First-principles data

[r²SCAN+U+rVV10] Cl6RbTiZn in C2: average on-site plus induced spin moment μs per Ti = 1 Bohr magnetons
[r²SCAN+U shifted to the HSE06 gap] F6MgMnTl2 in Fm-3m: refractive index n (λ → ∞) = 1.76, ε∞ = 3.10, optical constant n at 589 nm = 1.79, νd = 37, E_onset (direct absorption, α = 1/μm) = 5.58 eV, calculated onset–gap separation (E_onset − E_gap) = 0.76 eV
[r²SCAN] BaPd2Sr4 in Ima2: volume = 41.3 Å³ per atom
[r²SCAN shifted to the HSE06 gap] K3NpO8Si2 in C2/m: refractive index n (λ → ∞) = 1.73, ε∞ = 3.00, optical constant n at 589 nm = 1.77, optical birefringence (λ → ∞) = 0.063, birefringence (λ = 589 nm) = 0.072, νd = 28
[r²SCAN+rVV10 shifted to the HSE06 gap] H3MgN2Rb in Pnma: E_onset (direct absorption, α = 1/μm) = 3.36 eV, calculated onset–gap separation (E_onset − E_gap) = 0.18 eV, E_onset (direct absorption, α = 10/μm) = 5.33 eV, 589 nm absorption coefficient due to k-conserving transitions = 0.00 per μm, photovoltaic efficiency limit of a 0.5 μm film from direct optical transitions = 2.0 %
[r²SCAN] Mg6Bi2AsN in Fm-3m: average electron effective mass = 0.06 m_0
[r²SCAN] Sc2Ag in I4/mmm: CIELAB lightness = 78, a* coordinate in CIELAB color space = -7, CIELAB b* (+ yellow, − blue) = 8, C* = 10
[HSE06] Mo2O7Sm2 in I4_1/a (remark: 4f levels left out): calculated bandgap energy = 0.89 eV
[r²SCAN] CaMg2Y in Fm-3m: CIELAB lightness = 76, a* coordinate in CIELAB color space = 0.00, CIELAB b* (+ yellow, − blue) = -1, C* = 1
[r²SCAN] FeMn2NSn in P4/mmm: Vzz(Mn) = -5.82 ×10²¹ V/m², quadrupole asymmetry parameter for manganese = 0.54, magnitude of the Mn quadrupole coupling constant = 46.4 MHz, position of the highest-frequency peak in the manganese NQR spectrum = 13.2 MHz, Vzz(Fe) = 4.81 ×10²¹ V/m², quadrupole asymmetry parameter for iron = 0.05
[r²SCAN+SOC] C15H17BrO3S in P-1: magnitude of the valence-band spin splitting = 0.00 meV, spin-splitting parameter α of the valence band = 0.00 eV Å, conduction-band spin splitting = 0.00 meV, conduction-band spin-splitting constant α = 0.00 eV Å
[r²SCAN] SrYS2 in P4/mmm: D(EF) = 0.29 per eV per atom
[r²SCAN] KNi2S2 in I4/mmm: net spin moment = 0.56 μB/atom
[r²SCAN] AlSb3Zr2 in P-4m2: volume-specific absorption cross-section σ_abs/V of a small sphere in H₂O (400–700 nm) = 8.8 μm²/μm³, volume-specific absorption cross-section σ_abs/V of a small sphere in H₂O (700–1350 nm) = 5.7 μm²/μm³
[r²SCAN] MoCrB in Pmma: average atomic basin volume of molybdenum from Bader analysis = 13.2 Å³, average atomic basin volume of chromium from Bader analysis = 9.8 Å³, average atomic basin volume of boron from Bader analysis = 9.1 Å³
[r²SCAN+rVV10] strontium subnitride in R-3m: average atomic basin volume of strontium from Bader analysis = 32.8 Å³, average atomic basin volume of nitrogen from Bader analysis = 22.3 Å³
[r²SCAN+U+rVV10] Cl6Cs3V in P2_1/c: average atomic basin volume of cesium from Bader analysis = 38.9 Å³, average atomic basin volume of vanadium from Bader analysis = 9.3 Å³, average atomic basin volume of chlorine from Bader analysis = 34.0 Å³
[r²SCAN] gupeiite (triiron silicide): closest Fe–Fe contact distance = 2.43 Å, distance between the nearest iron and silicon atoms = 2.43 Å
[r²SCAN+rVV10 shifted to the HSE06 gap] C20H13N3S in P-1: refractive index at 589 nm for light polarized at 46° to b = 1.66, n(589 nm) at 10° from c = 2.05, refractive index at 589 nm in a direction 37° from the a axis = 2.45
[r²SCAN] AlSnTi4 in C2/m: average partial charge on titanium by Bader partitioning = 0.55 e, average partial charge on aluminum by Bader partitioning = -0.95 e, average partial charge on tin by Bader partitioning = -1.26 e
[r²SCAN] Al5BaMg7 in Imm2: resistivity × MFP, worst axis = 21.0 ×10⁻¹⁶ Ω m²
[r²SCAN] SrNi2Cu4 in I4/mmm: width of the hyperbolic region = 0.00 eV, avg. Im ε_inter for λ from 800 to 2500 nm = 42
[r²SCAN] Hf2SeZr in Cmcm: real relative permittivity (n² − k²) at 633 nm = 0.94, imaginary permittivity ε″ at 633 nm = 24
[r²SCAN] C9H10O4 in P1: r²SCAN bandgap excluding SOC = 3.28 eV
[r²SCAN+U] FeLiO4Pt in Imma: average electron effective mass = 2.50 m_0
[r²SCAN] Rh2CrSb in I4/mmm: 5p orbital population per Sb atom (occupied states) = 3.3, EF-referenced center of mass of the occupied Sb 5p partial DOS = -5.24 eV
[r²SCAN] Mg2N3Tc in P-1: average atomic basin volume of magnesium from Bader analysis = 4.9 Å³, average atomic basin volume of technetium from Bader analysis = 11.8 Å³, average atomic basin volume of nitrogen from Bader analysis = 16.0 Å³
[r²SCAN] MoIrSi in Pnma: ħω_p = 1.55 eV, root-mean-square Fermi velocity = 2.30 ×10⁵ m/s, interconnect figure of merit ρλ = 52.4 ×10⁻¹⁶ Ω m², minimum plasma frequency = 1.39 eV, max. plasma freq. = 1.75 eV, product of bulk resistivity and mean free path (ρ0λ) along the optimal axis = 38.1 ×10⁻¹⁶ Ω m²
[r²SCAN] Al10Nb in Fd-3m (remark: metallic, and in good metals electrons carry most of the heat): bulk/shear modulus ratio = 2.16, speed of longitudinal sound waves = 6.99 km/s, transverse elastic wave velocity vt = 3.74 km/s, mean sound velocity vm = 4.18 km/s, θ_Debye = 477 K, minimum lattice contribution to the thermal conductivity = 1.2 W m-1 K-1
[r²SCAN+rVV10] CuRbTe3V in P2_1/m: size of the spin moment per vanadium atom with spin-orbit interaction included = 1.86 Bohr magnetons
[r²SCAN+rVV10] AuBrI2Rb in C2/m: electron density-of-states effective mass = 0.87 m_0, conduction-band effective DOS at 300 K = 2e+19 per cm³, gap to the next-higher conduction band = 2.46 eV, hole mass = 0.28 m_0, DOS effective mass m*_DOS (holes) = 0.81 m_0, hole effective density of states (Nv) at 300 K = 1.8e+19 per cm³
[r²SCAN] Ca2GaOSr in P4/mmm: R(450 nm) = 37 %, R(550 nm) = 35 %, R(633 nm) = 30 %, R(650 nm) = 29 %